Simulation summary

C₁₄H₈S₂ (P2₁/c), at 8 GPa
functional: MGGAC
hole effective mass mh* harmonically averaged over directions: 1.263 m0